amorphous Si2N2O (a-Si2N2O)
functional: HSE06 on r²SCAN+rVV10 cells
remark: a learned potential made the glass
calculated HOMO-LUMO gap, band tails counted: 4.68 eV